Simulation summary

cubic In4SbAs3 in P-43m, #215; r2SCAN+rVV10; shear modulus 26 GPa; Young's modulus 68 GPa
rhombohedral CaGeTe2 in R-3m, #166; r2SCAN+rVV10; bulk modulus 47 GPa